Simulation summary

Formula  Symmetry  Case  Theory  Remark  Linear strain dependence of the formation energy under in-plane biaxial tension on (001), defect charge -1, Fermi level pinned at the valence band edge [meV/%]  Lowest slope of formation energy vs. tensile strain among defect orientations, uniaxial stress along [100], charge -1, Fermi level at the valence band maximum [meV/%]  Strain coefficient of the formation energy (tension positive) for uniaxial loading along [100] with free lateral relaxation, most positive over orientations, charge -1, Fermi level at E_V [meV/%]
hafnium orthosilicate  I4_1/amd  Si antisite on the Hf site complexed with a Hf vacancy defect (Si_{Hf}–Vac_{Hf}), minimum-energy configuration at every charge state  HSE06  the supercell may bias an open shell's anisotropy; not checked against measurements  -11  -49  39